GGA-PBEsol predicts that PtAu4Cu3 (space group Pmmm) (remark: without LO-TO splitting) has an ω_max(Γ) of 192 cm-1.
GGA-PBEsol gives NiPt3S4 (space group Fmmm) a volume of 17.6 Å³ per atom.
HSE06 gives ZrAu2Al (space group P63/mmc) (-2.4% biaxial strain in the (0001) plane) a computed bandgap of 0.00 eV.
optB88-vdW predicts that La2Ir3CuGa4 (space group P-4m2) has a DOS within ~0.2 eV of E_F of 0.716 states/eV per atom.
vdW-DF3-opt2 gives Sc3CuAu (space group P2/m) a DOS within ~0.2 eV of E_F of 1.068 states/eV per atom.
GGA-PBEsol gives MnNiTe2O8 (space group P-3m1) (remark: doubtful: the cell is unstable against strain in DFT) a C11 of 126.8 GPa, a C12 of 176.6 GPa, a C13 of 57.78 GPa, a C33 of 181.9 GPa and a C44 of 15.57 GPa.
GGA-PBEsol predicts that La2ScInO6 (space group C2/m) has an electron band mass of 0.86 m0.
LDA predicts that TaPCl (space group Cm) ((001) plane strained biaxially by +2%, remaining dimensions unchanged) has a computed bandgap of 0.00 eV.
r²SCAN predicts that In5Br4I (space group C2/m) (+3.6% shear strain between [001] and [010]) has an electron band mass of 0.29 m0.
HSE06 gives ZrSnPtTe6 (space group Cm) (keeping the TiSnPtTe6 lattice) a computed bandgap of 0.53 eV.
PET-OMat-S (machine-learned potential) gives Mg2Mn2S3Te (space group R3m) a polycrystalline shear modulus in the Voigt-Reuss-Hill approximation of 16.95 GPa, a Young's modulus E in the Hill approximation of 45.67 GPa, a C11 of 77.99 GPa, a C12 of 37.52 GPa, a C13 of 34.01 GPa and a C33 of 82.07 GPa.
PET-OMat-S (machine-learned potential) gives NbWB2 (space group Amm2) an E_f of -0.57 eV atom⁻¹.
LDA predicts that MnFe3B4 (space group Pmm2) has a DOS within ~0.2 eV of E_F of 0.732 states/eV per atom, a degree of spin polarisation around E_F of -40.65 %, a polycrystalline shear modulus in the Voigt-Reuss-Hill approximation of 155.8 GPa, a Young's modulus E in the Hill approximation of 402.4 GPa, a max. atomic spin moment m_s of 1.290 Bohr magnetons and a MAE per atom (> 0 for easy axis) of -0.056 meV atom⁻¹.
GGA-PBEsol predicts that Pd5Cu (space group Cmmm) (biaxially strained by -0.75% in the (001) plane) has a volume of 14.0 Å³ per atom.
HSE06 gives Zr2Pd2InAs (space group I-42d) a computed bandgap of 0.69 eV.
HSE06 gives Ag4SeF2 (space group P2/m) a computed bandgap of 0.00 eV.